hexagonal Ag5Ta (space group P-62m) was studied in PBEsol, where its density of states N(E) averaged over approximately E_F ± 0.2 eV equals 0.421 states/eV per atom.

trigonal CuNi2 (space group P-3m1) was studied in revTPSS, where its cell volume per atom equals 11 Å^3/atom.

cubic LiNi4Sc (space group F-43m) (lattice parameters set to ScNi4Cu values) was studied in r2SCAN, where its density of states N(E) averaged over approximately E_F ± 0.2 eV equals 0.854 states/eV per atom.

tetragonal AgCu3In5 (space group I-4m2) was studied in r2SCAN, where its cell volume per atom equals 20 Å^3/atom.